PBEsol + Landauer transport gives oxygen interstitial at the asymmetric Σ33 grain boundary (-2 -13 5)/(-3 -3 2) in body-centered cubic molybdenum, 33.6° misorientation (ML-potential energy ranking 18 of 90 (1 = lowest energy), solute loading 0.72 atoms per nm²) (remark: the same calculation in r2SCAN missed its lab check on pure metals' clean boundaries) a specific resistance added to the clean boundary's of 0.047 fΩ m², a specific resistance of 0.860 fΩ m², a mean electron reflection probability (incident from the (-2 -13 5) grain) of 52.3 %, a mean electron reflection probability (incident from the (-3 -3 2) grain) of 51.5 % and a Landauer conductance per area of 0.6034 ×10¹⁵ S/m².